Calculated properties

Calculations on FrPt2Se3 in R-3m, rhombohedral with r²SCAN+rVV10 shifted to the HSE06 gap yield a refractive index at 589 nm (across c) of 4.31 and a refractive index at 589 nm (along c) of 2.75.